Crystal, Theory, Remark, Result
gas-phase reaction SnCl3(NEt2) → SnCl3 + NEt2, PBE0-D3(BJ), not checked against measurements, "bond dissociation enthalpy, ΔH_298 231.0 kJ/mol; entropy of reaction at 298 K and 1 bar 190 J/(mol K)"
gas-phase reaction SnH3(OEt) → SnH2(OEt) + H, CCSD(T)//PBE0-D3(BJ), -, "bond dissociation enthalpy, ΔH_298 313.4 kJ/mol"
gas-phase reaction Al(NMe2)2(OiPr) → Al(NMe2)2 + OiPr, r2SCAN-D4//PBE0-D3(BJ), not checked against measurements, "bond dissociation enthalpy, ΔH_298 455.6 kJ/mol"
gas-phase reaction VO(OH)3 → VO(OH)2 + OH, ωB97M-V//PBE0-D3(BJ), "not checked against measurements; unsure, as CCSD(T) disagrees", "bond dissociation enthalpy, ΔH_298 375.7 kJ/mol; ΔG (298 K, 1 bar) 325 kJ/mol; ΔG (500 K, 1 bar) 291 kJ/mol; ΔG (700 K, 1 bar) 258 kJ/mol"
gas-phase reaction La(SiH3)Cl2 → LaCl2 + SiH3, ωB97M-V//PBE0-D3(BJ), not checked against measurements, "bond dissociation enthalpy, ΔH_298 240.5 kJ/mol; ΔG (298 K, 1 bar) 200 kJ/mol; ΔG (500 K, 1 bar) 171 kJ/mol; ΔG (700 K, 1 bar) 142 kJ/mol"
gas-phase reaction Zr(tBu)Cl3 → ZrCl3 + tBu, CCSD(T)//PBE0-D3(BJ), not checked against measurements, "bond dissociation enthalpy, ΔH_298 261.7 kJ/mol"
gas-phase reaction WCl3(NH2)3 → WCl3(NH2)2 + NH2, ωB97M(2)//PBE0-D3(BJ), not checked against measurements, "bond dissociation enthalpy, ΔH_298 223.2 kJ/mol"
the gas-phase reaction RhCl2 → RhCl + Cl, r2SCAN-D4//PBE0-D3(BJ), not checked against measurements; spin-orbit coupling is treated only roughly, "bond dissociation enthalpy, ΔH_298 339.3 kJ/mol"